HSE06-D3(BJ)//r²SCAN+rVV10 gives the reaction N-H* + MoCl5 → N-MoCl4* + HCl at a full inhibitor layer of hexafluoroacetylacetone (enol) (bound by Hhfac + NH2* → C5HO2F6* + NH3; 1.7 per nm²) on amorphous Si3N4 film surface with NH2 and NH site densities of 4.3 and 4.3 nm⁻², respectively (in-plane cell area 1.16 nm²) (remark: not checked against measurements; its edge-sharing tetrahedra may be unusually reactive; its electronic state is in doubt; one patch of a glass that a learned potential made; the slab has a lower form) an ETS − EIS, with the adsorbed state as initial state (IS) of 1.17 eV.
rev-vdW-DF2//r²SCAN+rVV10 predicts that the reaction butanal → C4H7O* + H* (by C-H scission) on clean (110) facet of W (in-plane cell area 1.13 nm²) (remark: r2SCAN+rVV10 missed its lab check on barriers) has an ETS − EIS, with the adsorbed state as initial state (IS) of 0.33 eV and a TS energy relative to separated reactants of -2.02 eV.
rev-vdW-DF2//r²SCAN+rVV10 gives the reaction [C4H10N]* + Ru(tmm)(CO)3 → [C4H10N]Ru(tmm)(CO)2* + CO (Ru(tmm)(CO)3 = tricarbonyl(trimethylenemethane)ruthenium) at a full inhibitor layer of butylamine (bound by BuNH2 → C4H10N* + ½ H2; 5.6 per nm²) on bare TiN(100) (1.78 nm² cell) (remark: not checked against measurements; from a constrained structure, not a true saddle; its electronic state is in doubt) an ETS − EIS, with the adsorbed state as initial state (IS) of 4.04 eV.
rev-vdW-DF2//r²SCAN+rVV10 predicts that the ligand transfer F* + BCl3 → Cl* + BFCl2, which hands Cl to a top Si atom (originally bonded to 3 O and 1 F) on a-SiO2 with 4.1 F/nm² (1.45 nm² slab cell) (remark: r2SCAN+rVV10 missed its lab check on barriers; one patch of a glass that a learned potential made) has a forward activation barrier starting from the adsorbed reactant of 1.54 eV, a TS energy relative to separated reactants of 1.16 eV, a reverse barrier from the adsorbed products of 1.34 eV and an overall activation energy with desorption included, taken as the largest climb from any state to a later one of 1.54 eV.